Task: estimate the GGA-PBE result for the (100) surface of HfTiC in Cmmm (7.1 Å film).
Answer: surface energy 2.20 J/m²